Simulation summary

r2SCAN predicts that Zr solute at the Σ5(310)[001] STGB in bcc Mo (0.78 nm² per solute atom) (remark: not checked against measurements) has a free-surface segregation energy, ΔE_seg^FS, relative to substitutional solute in bulk Mo, for the lowest-energy site on either fracture surface (negative = segregation favored) of -1.32 eV.
r2SCAN predicts that Cu segregated to the coincidence interface between Mo(110) and TiN(001) (solute coverage 1 atom per 0.84 nm², 12:10 coincidence cell, 26.2° rotation, TiN strained -1.9% and -4.1%) (remark: not checked against measurements; an idealized interface, with no sites tried inside the TiN; the fracture surfaces are metastable) has a solute segregation energy to the free TiN fracture surface relative to a substitutional site in bulk Mo (negative if bound) of 1.14 eV.